DFT results

We ran r2SCAN+rVV10 on monoclinic Ba1 P2 S4 Si3 (#5) and found that its ρ is 3.01 g/cm³, its energy relative to the most stable decomposition products is 38 meV/atom and its cohesive energy (E_coh) is 4.54 eV per atom.
When hexagonal As2 La2 Pt1 (#194) is calculated with r2SCAN, the average volume per atom is 25 Å^3/atom.
We ran HSE06 on monoclinic Ba2 Hf1 O6 Th1 (#12) and found that its net spin moment is 0.0 μB/atom.
We ran r2SCAN on cubic La3 Tl1 (#221) and found that its incompressibility is 36 GPa.